First-principles data

crystal & space group & system & theory & result \\
\hline
VPtTe$_{4}$ & P2/m & - & DFT-PBE & DOS within ~0.2 eV of E$_{F}$ 0.596 states/eV per atom; electron spin polarization in an energy window around E$_{F}$ 48.81 %; highest spin moment of any atom 1.881 Bohr magnetons \\
cubic PbTiO3 & Pm-3m & - & DFT-PBEsol & computed lowest direct band-gap energy E$_{dir}$ 1.560 eV \\
HfZrTiN$_{3}$ & P3m1 & - & WC & DOS within ~0.2 eV of E$_{F}$ 0.329 states/eV per atom \\
Ti$_{4}$AlC$_{2}$As & P$\bar{6}$m2 & +1% uniaxial strain along [1-100] & DFT-r2SCAN & ⟨ε$_{⊥}$⟩ -0.323 % \\
MgCdZnO$_{3}$ & Cm & - & SevenNet-l3i5 (machine-learned potential) & frequency of the lowest Γ-point optical mode (negative values denote imaginary frequencies) 56.43 1/cm \\
Sn$_{5}$SSe$_{2}$Te$_{2}$ & Imm2 & +2% biaxial strain in the (100) plane & DFT-PBEsol & V/N 28 A^3/atom \\
Ga5AlAs6 & Cm & - & PBE0@PBE & computed lowest direct band-gap energy E$_{dir}$ 1.877 eV \\
IrCoAl$_{2}$ & P4/mmm & - & MACE-MPA-0 (machine-learned potential) & V/N 13 A^3/atom \\